RPBE on r2SCAN geometries gives one impact of a neutral 25 eV H atom on initially adsorbate-free p(2×2) asymmetric-dimer Si(100) slab with Cl added at an areal density of 10.2 nm⁻² (at the instant of maximum force on the projectile, normal incidence onto a 0 K slab, aimed 0.1 Å from the highest Si, flight line 1.85 Å from Cl (1.0 Å above the top) and 0.10 Å from Si (at the top)) (remark: not checked against measurements; the pseudopotentials make the closest collision's repulsion too low; one trajectory, not a mean) a potential energy (relative to the slab at rest and the projectile far away) of 23.59 eV.
HSE06 predicts that Liᵢ–C_{O} in alpha-quartz O₂Si (spin state with total moment 1 μB for defect charge 0 and 0 μB for defect charge -1) (remark: such values missed their lab check) has a relaxation energy (charge 0, from the geometry of charge -1) of 1.20 eV, a Huang Rhys factor (charge 0, from the geometry of charge -1) of 23, an effective phonon energy (charge 0, along the 0/-1 configuration coordinate) of 43 meV, a relaxation energy (charge -1, from the geometry of charge 0) of 1.23 eV, a Huang Rhys factor (charge -1, from the geometry of charge 0) of 22 and an effective phonon energy (charge -1, along the 0/-1 configuration coordinate) of 47 meV.
PBEsol on HSE06 geometries gives V_{N}–Y_{Al} in AlN (charge +2, spin 1/2, about Cs symmetry, nucleus: Y with 4 N at 2.14 to 2.83 Å, part of the defect, 3.16 Å from the atom with the most spin) (remark: the isotropic part lacks core polarization) an isotropic ⁸⁹Y hyperfine coupling a of -84.3 MHz and an axial ⁸⁹Y hyperfine coupling b (A∥ = a + 2b) of -12.2 MHz.
DD-PBE0 gives amorphous indium tungsten oxide (In:W = 14:1 in atomic ratio) with interstitial hydrogen (remark: a learned potential made the glass; not checked against measurements; some of its traps are shallow in r2SCAN, and may ionise in a larger cell) a standard deviation over sites of the energy as a hydroxyl beside two trapped electrons less that as a hydride (charge -1) of 0.36 eV.
DD-PBE0 on HSE06 geometries gives P_{N}–B_{Ga} in GaN (charge +1, spin 1/2, about Cs symmetry, nucleus: Ga with 3 N at 1.92 to 1.93 Å and 1 P at 2.25 Å, 2.25 Å from the atom with the most spin, mean of 2 alike) (remark: this charge is never the stable one; the isotropic part lacks core polarization) an isotropic ⁶⁹Ga hyperfine coupling a of -36.3 MHz and an axial ⁶⁹Ga hyperfine coupling b (A∥ = a + 2b) of 4.00 MHz.
r2SCAN+rVV10//rev-vdW-DF2 gives the reaction CH3CH(CH3)OH* → CH3C(CH3)OH* + H* on Ru(0001) precovered with 2.5 acac per nm² (1.59 nm² cell, acac: acetylacetonate) (remark: the same calculation in rev-vdW-DF2 missed its lab check on clean surfaces' barriers; the barrier may be too high, as the path starts above the reactants' lowest state) an activation barrier from the adsorbed reactant of 1.38 eV and an energy of the transition state relative to the gas-phase reactant of 0.50 eV.
one-shot HSE06 on r2SCAN+rVV10 orbitals and geometries predicts that a free-standing (-111) film of 6 cation layers cut from monoclinic (P21/c) Hf0.5Zr0.5O2 (Hf and Zr in alternate planes, with 2 H2O taken up on each face, doped with 1 La for Hf and 1 interstitial H per 44 Å² cell, dopants in the outermost cation layer at the face with the higher vacuum level before doping) (remark: not checked against measurements; sensitive to the arrangement of H; the k-mesh can miss a band edge) has an ionisation energy (face with the higher vacuum level before doping) of 7.11 eV, an ionisation energy (face with the lower vacuum level before doping) of 7.29 eV, an electron affinity (face with the higher vacuum level before doping) of 1.60 eV, an electron affinity (face with the lower vacuum level before doping) of 1.78 eV and a calculated band gap (counting any surface states) of 5.51 eV.
r2SCAN+rVV10 gives a lone Ni atom adsorbed on W(110) with both in-plane lattice constants expanded by 3% (remark: this method missed its lab check on metal adatoms) an adsorption energy from the free atom (negative if bound) of -4.789 eV.
PBE0-D3(BJ) on r2SCAN+rVV10 geometries gives the reaction Si-O + HBr → Si-Br + H-O of one molecule with one Si-O bond in amorphous MgSiO3 (at one 1.64 Å bond picked for a low transition state, with the attacked Si bonded to 4 O, and the leaving O to 1 Si and 2 Mg at angles of 116° and 134° to the bond) (remark: not checked against measurements; a learned potential made the glass; other bonds change too; the search is unsure in glasses with a metal) an energy of the molecule beside the bond before it reacts (relative to the free gas and the empty glass) of 0.90 eV.
r²SCAN gives an O atom (bonded to 4 In; 2.62 Å from the defect) at an O vacancy (charge +2; the missing O was bonded to 3 In and 1 Zn; nearest metals Zn at 2.2 Å, In at 2.4 Å, In at 2.5 Å, In at 2.6 Å and In at 3.0 Å) in amorphous indium gallium zinc oxide with an atomic ratio of In:Ga:Zn = 5:1:3 (remark: such values missed their lab check; a learned potential made the glass) a quadrupole coupling C_Q of ¹⁷O of 3.18 MHz and a field-gradient asymmetry η of 0.79.
PBEsol gives Mg at the Σ13 (431)[-111] symmetric tilt grain boundary in bcc Mo (0.99 solute atoms per nm²) (remark: the same calculation in r2SCAN missed its lab check) a segregation energy from its most stable site in bulk Mo (negative if bound) (most stable site) of -0.42 eV.
ωB97M-V/C-PCM//B3LYP-D4 with no outer waters gives the reaction [RuO(OH)₄] + H₃PO₄ ⇌ [RuO₂(H₂PO₄)(OH)(H₂O)] + H₂O in aqueous solution (ligand, in any protonation state: phosphate) (remark: not checked against measurements, and ωB97M-V/SMD's mean absolute error on binding constants is 9.3 log units; a closed shell was kept, though an open one is lower) a log10 of the equilibrium constant at 25 °C of -3.3.
G0W0 from r2SCAN + r2SCAN relaxation energies gives a B_{La} center in hexagonal La₂O₃ in P3̄m1 (remark: r2SCAN misplaces the host's 4f levels; the carriers may be the host's own; a charge may not be stable; the host's gap may be too narrow; the carriers probably lie mostly on the host's atoms; not converged with the cell's size; not checked against measurements) a transition level above valence band (+3/+2) of 0.30 eV.
r2SCAN+rVV10//rev-vdW-DF2 predicts that SiH₃N(CH₃)₂* → SiH₂N(CH₃)₂* + H* on the Si-terminated tetragonal MoSi₂(112) surface with 1.8 C₆H₆/nm² preadsorbed (surface cell area 1.65 nm²) (remark: the same calculation in rev-vdW-DF2 missed its lab check on clean surfaces' barriers; the barrier may be too high, as the path starts above the reactants' lowest state; the clean surface's cell may differ in width) has an energy of the transition state less that on the clean surface, both relative to the gas of 0.80 eV.
r²SCAN predicts that an In atom (bonded to 5 O; 3.82 Å from the defect) at an O vacancy (charge +2; the missing O was bonded to 3 Ga; nearest metals Ga at 1.7 Å, Ga at 2.3 Å, Ga at 2.3 Å, Ga at 3.4 Å and Ga at 3.6 Å) in amorphous indium gallium zinc oxide with an atomic ratio of In:Ga:Zn = 1:4:1 (remark: not checked against measurements; a learned potential made the glass; without the cell's charged background, about 0.2 eV higher per unit of positive charge; with the core hole its sign may differ) has an initial-state In 1s binding-energy shift (relative to its element's mean in the defect-free film) of 0.31 eV and an initial-state In 1s binding-energy shift (relative to the same atom without the defect) of 0.27 eV.
r2SCAN+rVV10 on r2SCAN geometries predicts that cleavage through a sheet of Ru on Ti sites in the (100) plane of TiN in Fm-3m (2.79 Ru per nm² or 1 per 4 primitive cells of the plane, neutral cell, cut between atomic planes 2.12 Å apart, with Ti and N outermost on both sides) (remark: not checked against measurements) has a change in the rigid work of separation per Ru atom (from the pure crystal's) of -0.73 eV, a peak traction (in rigid separation, estimated at r2SCAN's peak opening) of 32.6 GPa and a relative change in the peak traction (from the pure crystal's, estimated at r2SCAN's peak opening) of -3.9 %.
r2SCAN+rVV10 predicts that a vacuum-separated Hf₀.₅Zr₀.₅O₂ (112) slab containing 8 cation planes and constructed from the tetragonal structure (space group P42/nmc) (3.6 x 3.6 x 5.2 Å reference cell for hkl, interleaved Hf and Zr planes, top and bottom surfaces each with 1 HCl adsorbed per 37 Å² cell) (remark: the same calculation in HSE06 missed its lab check; it may have no barrier to the lower form; sensitive to the arrangement of H; only metastable; the k-mesh can miss a band edge) has an ionisation energy (from the bulk band edge, face with the higher vacuum level) of 8.96 eV and an ionisation energy (from the bulk band edge, face with the lower vacuum level) of 8.82 eV.
r2SCAN+rVV10 predicts that polar orthorhombic (Pca21) HfO2 with Sc on 6.25% of the cation sites and Mo on 3.12% of the cation sites (stress-free, one quasi-random Hf29Sc2MoO64 cell, uniform polarization reversal with oxygen crossing the cation planes, through Pbcm) (remark: this method missed its lab check; real films switch at far lower fields) has an intrinsic coercive field from the path's steepest slope (forward) of 17.4 MV/cm and an intrinsic coercive field from the path's steepest slope (backward) of 17.4 MV/cm.
r2SCAN+rVV10 gives Pca2₁ HfO₂ with 6.25% Ba on cation sites, compensated by vacancies on 3.12% of O sites (Hf₃₀Ba₂O₆₂ SQS (one configuration), (111) film, in-plane strain -2% biaxial, single domain, long axis labelled 1, polarization axis labelled 3 with its sense taken from the fluorite parent) a clamped-ion piezoelectric constant e33 of 0.53 C/m², an internal-strain part of the piezoelectric constant e33 of -2.69 C/m² and a clamped-ion elastic constant C33 of 442 GPa.
RPBE on r2SCAN geometries predicts that vacancy-mediated migration of Bi in AlRh in Pm3̄m (substitutional on the Rh site, paired with V_Rh) (remark: not checked against measurements; an upper bound; activation energies built on it missed their lab check) has a migration barrier (in all three dimensions) of 3.01 eV and a top of the highest hop in which the guest moves (above the lowest guest-vacancy pair) of 1.46 eV.
DD-RSH-CAM + a hydrogenic model with r2SCAN's band mass gives a Mgᵢ center in galena (PbS) in Fm3̄m (remark: a lower state may be missing; spin-orbit coupling matters here, and is left out; this method missed its lab check) a transition level above valence band (+2/+1) of 0.59 eV, a transition level below conduction band (+2/+1) of 0.00 eV, a transition level above valence band (+1/0) of 0.59 eV and a transition level below conduction band (+1/0) of 0.00 eV.
RPBE//r2SCAN+rVV10 gives the ligand transfer F* + HBr → Br* + HF, which hands Br to a top Al atom (originally bonded to 5 F) on five-coordinate site of α-AlF₃(011̄2) (1.92 nm² surface cell) (remark: not checked against measurements) an energy of the most strongly bound state found (relative to the separated reactants) of -0.45 eV.
ωB97X-D3(BJ) gives gaseous TaH2(SiHCl2)Cp2 a dipole moment of 6.43 D.
r2SCAN+rVV10 on rev-vdW-DF2 geometries predicts that an ordered monolayer of the thiol C12H26S (R-SH → RS* + ½ H2, R = dodecyl) on unpassivated tetragonal W₂N(001) slab with the β-Mo₂N structure (grafting density 3.64 molecules/nm², 2 per simulation cell) (remark: not checked against measurements; the uncoated surface has a lower, rebuilt form) has a reaction energy per molecule (from the uncoated surface and the gas, negative if favourable) of -3.38 eV.
r2SCAN+rVV10 gives the band of the wag of NH2 bonded to Hf and Si (mixed with the twist of NH2 bonded to Hf and Si; the highest in wavenumber of 4 such; one mode per cell) at the reacting site after the step N-H* + HfI4 → N-HfI3* + HI on β-Si₃N₄(0001) with 6.0 NH₂/nm² and 6.0 NH/nm² (cell area 1.5 nm²) (remark: such values missed their lab check in r2SCAN+rVV10; the product may have lower forms) a harmonic wavenumber of 1078 cm-1.
HSE06 gives H_i near the SiO₂/4H-SiC(0001) and (000-1) interfaces (structure model 3) (interface 1 of SiO₂ on Si-face 4H-SiC (0001), 4.9 Å into the 4H-SiC, coordinated by 1 C and 1 Si in charge state +1 and by 3 Si in charge state -1) (remark: one site in one model; a metastable level; this method missed its lab check) a vertical level above valence band of 4H-SiC (charge 0 to -1) of 2.00 eV, a relaxation energy after the vertical transition (charge 0 to -1) of 0.77 eV, a vertical level above valence band of 4H-SiC (charge -1 to 0) of 0.59 eV, a relaxation energy after the vertical transition (charge -1 to 0) of 0.65 eV and a mass-weighted displacement ΔQ between the charge states (0/-1) of 1.1 amu^½ Å.
B2GP-PLYP-D3(BJ)//ωB97X-D3(BJ) predicts that the gas-phase dissociation SbCl2(OSiMe3) → SbCl(OSiMe3) + Cl (remark: not checked against measurements) has a bond dissociation energy at 0 K of 3.50 eV.
DD-r2SCAN gives S_{O}–C_{O} in monoclinic HfO₂ (lowest-energy configuration for each charge state) (remark: not checked against measurements) a relaxation volume (charge +1, Fermi level at the valence band top) of 5.0 Å³ and a relaxation volume (charge +1, Fermi level at the conduction band bottom) of 6.3 Å³.
rev-vdW-DF2 gives an ordered monolayer of the phosphonic acid C12H11O3P (R-PO(OH)2 → RPO3H* + ½ H2, R = biphenyl-4-yl) on Ag(111) (clean surface) (grafting density 3.97 molecules/nm², 2 per simulation cell) (remark: this kind of calculation missed its lab check; such changes were mostly too negative) a change in work function on coating of -0.66 eV.
RPBE on r2SCAN geometries predicts that vacancy-mediated migration of Ag in AlOs in Pm3̄m (substitutional on the Al site, paired with V_Al) (remark: not checked against measurements; an upper bound; activation energies built on it missed their lab check) has a migration barrier (in all three dimensions) of 2.95 eV and a top of the highest hop in which the guest moves (above the lowest guest-vacancy pair) of 0.77 eV.
rev-vdW-DF2 gives the reaction Cu(hfac)(cod)(g) + 3 Al(C2H5)3(g) → CuAl2(s) + Al(C2H5)2(hfac)(g) + cod(g) + 7 C2H4(g) + 7/2 H2(g) (cod: 1,5-cyclooctadiene, hfac: hexafluoroacetylacetonate) (remark: this method missed its lab check, putting depositions too far uphill) an electronic reaction energy of 3.72 eV, a reaction free energy with each gas at 1 bar (200 °C) of -2.43 eV, a reaction free energy with each gas at 1 bar (300 °C) of -3.51 eV and a reaction free energy with each gas at 1 bar (400 °C) of -4.57 eV.
rev-vdW-DF2 predicts that nitrogen loss from adsorbed CH₂N (CH₂N* → CH₂* + N*) on the Ni/Si-terminated NiSi(010) slab with bulk axes b < a < c (remark: not checked against measurements) has a reaction energy (each species adsorbed separately) of -0.88 eV.